DFT results

Task: estimate the r2SCAN meta-GGA result for La4CoRh5Sn4 [Pm] (remark: doubtful: the average over energy may be far from the value at the Fermi level itself, and can even change the other way).
Answer: D(E) averaged from about 0.4 eV below to about 0.4 eV above E$_{F}$ 0.627 states/eV per atom